Calculated properties

With GGA-PBEsol, we obtain for trigonal EuBiGeO6 (#149) an energy to lift an f electron into the empty bands, in the Hubbard-I limit of 7.3 eV.
With GGA-PBEsol, we obtain for rock-salt europium monotelluride an energy to lift an f electron into the empty bands, in the Hubbard-I limit of 1.8 eV.
Calculations on monoclinic LiNdS2 (#6) with GGA-PBEsol yield an energy to lift an f electron into the empty bands, in the Hubbard-I limit of 5.9 eV.
Calculations on tetragonal Na5EuO4 (#111) with GGA-PBEsol yield an energy to lift an f electron into the empty bands, in the Hubbard-I limit of 7.8 eV.